Computed values

## NaInSn2 (P212121)
r2SCAN results
atomic volume: 30 A^3/atom

## Mg2SeTe (#160)
HSE06+D3 results
atomic volume: 28 A^3/atom

## F8O40TeTi8Tl8W7 (#5)
r²SCANh results
atomic volume: 15 A^3/atom

## AlGeLiSe4 (#82)
r2SCAN results
atomic volume: 25 A^3/atom

## BiIn28Ga3O48 (P-1), no spin
r2SCAN results
atomic volume: 13 A^3/atom

## AuN2P (#122)
r2SCAN results
atomic volume: 11 A^3/atom

## BiInNi2O6 (#146)
r2SCAN results
atomic volume: 11 A^3/atom

## Ga2Se5 (#12)
r²SCAN+rVV10 results
atomic volume: 25 A^3/atom